We ran LDA (VWN) on SnPtS4 (P2/m) (remark: doubtful: it includes the strain energy of another functional's geometry) and found that its energy of mixing from SnS2 and PtS2 in the P-3m1 structure is -21.48 meV/atom.